First-principles data

Crystal & Symmetry & Functional & Longitudinal speed of sound in a polycrystal [km/s] & Transverse speed of sound in a polycrystal [km/s] & Elastic Debye temperature [K] \\
\hline
CdMg2S2Se2Zn & Amm2 & DFT-PBEsol & 4.571 & 2.188 & 254.4 \\
Ti2Ir2RhPt3 & Fmmm & DFT-PBEsol & 5.517 & 3.167 & 431.4 \\